Simulation summary

DFT-HSE06 gives CdPbSSe (#160) a calculated Eg of 1.19 eV. r2SCANh gives the ytterbium iodide YbI2 (#58) (remark: 4f levels left out) a calculated Eg of 4.72 eV. WC predicts that In5As3S3 (#25) has a calculated Eg of 0.32 eV. AM05 predicts that Pb2CdS3 (I4/mmm) has a calculated Eg of 0.19 eV. GW (G₀W₀@r2SCAN) predicts that the zirconium titanium oxide Zr3TiO8 (#121) ((001) in-plane biaxial strain of +1.6%, no out-of-plane cell relaxation) has a calculated Eg of 5.21 eV. HSE12s gives Mo3IrN (Pm-3m) a calculated Eg of 0.00 eV. DFT-HSE06 predicts that SiO2 (#19) has a calculated Eg of 7.40 eV. Experimentally, SiO2 (quartz, P3121) has a band gap of 9.0 eV (approximate). DFT-HSE06 gives Co2Cu (I4/mcm) a calculated Eg of 0.00 eV. rMS-RPBEl predicts that the barium magnesium manganese oxide Ba2MgMnO6 (#225) has a calculated Eg of 0.00 eV. DFT-HSE06 predicts that TiRuRhAl (F-43m) (-2.4% biaxial strain in the (110) plane) (remark: doubtful) has a calculated Eg of 0.29 eV. DFT-HSE06 predicts that the rubidium barium zinc sulfide Rb2BaZn2S4 (#2) (ordered P-1 structure with 50% unlike-atom pairs) has a calculated Eg of 2.98 eV. DFT-r2SCAN gives the Cu-Al compound Cu2Al5 (#139) (-0.75% biaxial strain parallel to (100)) a calculated Eg of 0.00 eV.